With RPBE, we obtain for diffusion of the interstitial H along the coincidence interface of tetragonal MoSi2(110) with Ta-terminated WC-type TaN(0001) (matched at 4:9 surface cells, rotated by 0.1°, TaN strained by 2.8% and 2.5%) (remark: the same calculation in r2SCAN missed its lab check; an idealized interface) a segregation energy from the same defect in bulk MoSi2 (negative if bound) of -1.01 eV.